First-principles data

crystal  space group  system  theory  calculated energy band gap [eV]
AlRu$_4$Ti$_3$(100) surface  I4/mmm  slab thickness = 4.3 Å  HSE06 hybrid DFT  0.0
HgZn4Te5  Imm2  (010) surface, 10.9 Å film  HSE06 hybrid DFT  1.9
Al$_3$CuAg$_4$(110) surface  P2/m  slab thickness = 12.3 Å  r2SCAN meta-GGA  0.0
Cr$_6$W$_7$  R-3m  -  DFT (PBEsol)  0.0
Sr4Si3GeF4  Pm  -  HSEsol  0.9
inverse Heusler GaFeMn$_2$  F-43m  -  HSE06 hybrid DFT  0.0
GaNiPdSc(110) surface  F-43m  slab thickness = 10.9 Å  DFT (PBEsol)  0.0
PtTl$_2$Cl$_6$(111) surface  Fm-3m  slab thickness = 22.4 Å  HSE06 hybrid DFT  3.0
AlSr(11-20) surface  R-3m  slab thickness = 8.9 Å  HSE03  0.0
Pd$_3$Ni$_3$Pt$_2$Ge$_4$Si$_4$  I4mm  -  vdW-DF-C09  0.0
Sc$_6$GeS$_5$(010) surface  C2/m  slab thickness = 11.0 Å  DFT (PBEsol)  0.0
Sc5Ag4Al  P4/mmm  (110) surface, 9.6 Å film  r2SCAN+D3(BJ)  0.0